Formula; Symmetry; Theory; Remark; Energy of mixing from Tl2MnBr6 and Tl2MnCl6 in the Fm-3m structure [meV/atom]
Tl₂MnBrCl₅; #107; DFT-HSE06; doubtful: it includes the strain energy of another functional's geometry; 0.590